Task: estimate the PBE+D3(BJ) result for ordered Mg<sub>0.5</sub>Zn<sub>0.5</sub>F<sub>2</sub> (space group I4<sub>1</sub>md, tetragonal) (remark: doubtful: it includes the strain energy of another functional's geometry).
Answer: energy of mixing ΔE<sub>mix</sub> (reference states: ZnF<sub>2</sub> and MgF<sub>2</sub>, both in space group P42/mnm) 2.299 meV atom⁻¹